## hexagonal Au2SbTe (space group P-6m2)
MACE-MPA-0 (machine-learned potential) results
cell volume per atom: 25 Å3/atom